Computed values

Task: estimate the LAK on r2SCAN geometries result for InSb (space group F-43m) doped with 9.0×10²⁰ cm⁻³ Mg occupying 6.25% of the In sublattice (periodic array of neutral dopants, at the undoped r2SCAN+rVV10 lattice, no spin-orbit coupling) (remark: the same calculation in HSE06 missed its lab check).
Answer: doping-induced increase in optical bandgap 0.710 eV, hole conductivity effective mass 0.425 m_0 and bare plasma frequency ω_p 1.71 eV

Task: estimate the TASK on r2SCAN geometries result for heavily doped Ge (Fd-3m) with V substituting for 0.781% of the host atoms (3.4×10²⁰ cm⁻³) (periodic array of neutral dopants, at the undoped r2SCAN lattice, no spin-orbit coupling, conduction band edge taken at L) (remark: the same calculation in HSE06 missed its lab check).
Answer: optical band gap widening (undoped host, same hole concentration, jellium background) 0.449 eV, hole effective mass from the plasma frequency (undoped host in jellium, same p) 0.250 m_0 and unscreened plasma energy E_p of the host crystal with the same hole density compensated by jellium instead of dopant ions 1.37 eV

Task: estimate the r2SCAN meta-GGA result for GaAlAs2:Cd (P-4m2, 12.5% of Al sites, [Cd] = 1.4×10²¹ cm⁻³) (ordered alloy, periodic array of neutral dopants, at the undoped r2SCAN lattice, no spin-orbit coupling) (remark: the same calculation in HSE06 missed its lab check).
Answer: Burstein–Moss shift ΔE_BM (undoped host, rigid bands, same hole concentration) 0.392 eV, optical effective mass of the undoped host at the same hole concentration in the rigid-band approximation 0.510 m_0 and unscreened plasma energy of the undoped host in the rigid-band approximation at the same hole concentration 1.92 eV

Task: estimate the LAK on r2SCAN geometries result for In_Zn-doped MgZnO2 (Pmc21) at 6.25% site fraction, 1.3×10²¹ In/cm³ (ordered alloy, periodic array of neutral dopants, at the undoped r2SCAN lattice, no spin-orbit coupling) (remark: the same calculation in HSE06 missed its lab check).
Answer: BM shift (undoped host, RBA, same electron density n) 1.094 eV, optical effective mass of the undoped host in the rigid-band approximation at the same electron concentration 0.505 m_0 and unscreened Drude plasma frequency of the pure host with equivalent rigid-band electron doping 1.90 eV

Q: What does LAK on r2SCAN geometries give for bulk ZnSe (F-43m) in which N substitutes for 6.25% of the Se (N_N = 1.4×10²¹ cm⁻³) (periodic array of neutral dopants, at the undoped r2SCAN lattice, no spin-orbit coupling) (remark: the same calculation in HSE06 missed its lab check)?
A: The doping-induced increase in optical bandgap is 0.093 eV, the hole conductivity effective mass is 0.798 m_0 and the bare plasma frequency ω_p is 1.54 eV.

Q: What does TASK on r2SCAN+rVV10 geometries give for γ-InSe (R3m) doped with As on 6.25% of the Se sites (1.1×10²¹ cm⁻³) (bulk layered crystal, periodic array of neutral dopants, site beside 3 In (in its layer's lower half, along z), at the undoped r2SCAN+rVV10 lattice, site symmetry 3m, no spin-orbit coupling) (remark: the same calculation in HSE06 missed its lab check; another form is close in energy, and other methods may prefer it)?
A: The Burstein–Moss shift ΔE_BM (undoped host, rigid bands, same hole concentration) is 0.894 eV, the optical effective mass of the undoped host at the same hole concentration in the rigid-band approximation is 0.694 m_0 and the unscreened plasma energy of the undoped host in the rigid-band approximation at the same hole concentration is 1.45 eV.

Task: estimate the TASK on r2SCAN geometries result for ZnTe (space group F-43m) doped with 5.6×10²⁰ cm⁻³ I occupying 3.12% of the Te sublattice (periodic array of neutral dopants, at the undoped r2SCAN+rVV10 lattice, no spin-orbit coupling) (remark: the same calculation in HSE06 missed its lab check; the sampled k-points may miss some valleys).
Answer: absorption-edge blueshift for the pristine host with as many added electrons and a uniform compensating background 0.506 eV, conductivity effective mass of the undoped host with an equal electron concentration in jellium 0.269 m_0 and unscreened plasma frequency of the undoped host with the same number of electrons in a jellium background 1.69 eV

Task: estimate the r2SCAN meta-GGA result for rhombohedral (R3m) InGaZnO4 in which 4% of the In is replaced by Ti ([Ti] = 4.9×10²⁰ cm⁻³) (crystal with Ga and Zn in separate layers, periodic array of neutral dopants, at the undoped r2SCAN lattice, no spin-orbit coupling) (remark: the same calculation in HSE06 missed its lab check).
Answer: BM shift (undoped host, RBA, same electron density n) 0.794 eV, optical effective mass of the undoped host in the rigid-band approximation at the same electron concentration 0.354 m_0 and unscreened Drude plasma frequency of the pure host with equivalent rigid-band electron doping 1.38 eV

Q: What does HSE06 on r2SCAN geometries give for InSb (space group F-43m) doped with 9.0×10²⁰ cm⁻³ Ge occupying 6.25% of the Sb sublattice (periodic array of neutral dopants, at the undoped r2SCAN+rVV10 lattice, no spin-orbit coupling) (remark: this method missed its lab check)?
A: The doping-induced increase in optical bandgap is 0.515 eV, the hole conductivity effective mass is 0.387 m_0 and the bare plasma frequency ω_p is 1.79 eV.

Q: What does r2SCAN meta-GGA give for GaAlAs2 (P-4m2) with Te on 6.25% of the As sites (1.4×10²¹ cm⁻³) (ordered alloy, periodic array of neutral dopants, at the undoped r2SCAN lattice, no spin-orbit coupling) (remark: the same calculation in HSE06 missed its lab check; the sampled k-points may miss some valleys)?
A: The absorption-edge blueshift for the pristine host with as many added electrons and a uniform compensating background is 0.495 eV, the conductivity effective mass of the undoped host with an equal electron concentration in jellium is 0.365 m_0 and the unscreened plasma frequency of the undoped host with the same number of electrons in a jellium background is 2.27 eV.

Task: estimate the HSE06 on r2SCAN geometries result for cubic ZnS (F-43m) with Br at 3.12% of the S positions and a dopant density of 8.0 × 10²⁰ /cm³ (periodic array of neutral dopants, at the undoped r2SCAN lattice, no spin-orbit coupling) (remark: this method missed its lab check).
Answer: BM shift (undoped host, RBA, same electron density n) 1.133 eV, optical effective mass of the undoped host in the rigid-band approximation at the same electron concentration 0.428 m_0 and unscreened Drude plasma frequency of the pure host with equivalent rigid-band electron doping 1.60 eV

Task: estimate the TASK on r2SCAN geometries result for cubic ZnS (F-43m) with Al at 3.12% of the Zn positions and a dopant density of 8.0 × 10²⁰ /cm³ (periodic array of neutral dopants, at the undoped r2SCAN lattice, no spin-orbit coupling) (remark: the same calculation in HSE06 missed its lab check).
Answer: BM shift (undoped host, RBA, same electron density n) 0.983 eV, optical effective mass of the undoped host in the rigid-band approximation at the same electron concentration 0.488 m_0 and unscreened Drude plasma frequency of the pure host with equivalent rigid-band electron doping 1.50 eV

Q: What does HSE06 on r2SCAN geometries give for InSb (space group F-43m) doped with 9.0×10²⁰ cm⁻³ Se occupying 6.25% of the Sb sublattice (periodic array of neutral dopants, at the undoped r2SCAN+rVV10 lattice, no spin-orbit coupling) (remark: this method missed its lab check; the sampled k-points may miss some valleys)?
A: The absorption-edge blueshift for the pristine host with as many added electrons and a uniform compensating background is 1.192 eV, the conductivity effective mass of the undoped host with an equal electron concentration in jellium is 0.199 m_0 and the unscreened plasma frequency of the undoped host with the same number of electrons in a jellium background is 2.50 eV.

Task: estimate the r2SCAN meta-GGA result for ZnSe (space group F-43m) doped with 6.9×10²⁰ cm⁻³ Na occupying 3.12% of the Zn sublattice (periodic array of neutral dopants, at the undoped r2SCAN lattice, no spin-orbit coupling) (remark: the same calculation in HSE06 missed its lab check).
Answer: Burstein–Moss shift ΔE_BM (undoped host, rigid bands, same hole concentration) 0.272 eV, optical effective mass of the undoped host at the same hole concentration in the rigid-band approximation 0.695 m_0 and unscreened plasma energy of the undoped host in the rigid-band approximation at the same hole concentration 1.17 eV

Q: What does TASK on r2SCAN geometries give for GaSb (space group F-43m) doped with 5.5×10²⁰ cm⁻³ Cd occupying 3.12% of the Ga sublattice (periodic array of neutral dopants, at the undoped r2SCAN+rVV10 lattice, no spin-orbit coupling) (remark: the same calculation in HSE06 missed its lab check)?
A: The doping-induced increase in optical bandgap is 0.465 eV, the hole conductivity effective mass is 0.312 m_0 and the bare plasma frequency ω_p is 1.56 eV.

Task: estimate the r2SCAN meta-GGA result for bulk GaSb (F-43m) in which Si substitutes for 6.25% of the Ga (N_Si = 1.1×10²¹ cm⁻³) (periodic array of neutral dopants, at the undoped r2SCAN+rVV10 lattice, no spin-orbit coupling) (remark: the same calculation in HSE06 missed its lab check; the sampled k-points may miss some valleys).
Answer: absorption-edge blueshift for the pristine host with as many added electrons and a uniform compensating background 0.699 eV, conductivity effective mass of the undoped host with an equal electron concentration in jellium 0.204 m_0 and unscreened plasma frequency of the undoped host with the same number of electrons in a jellium background 2.73 eV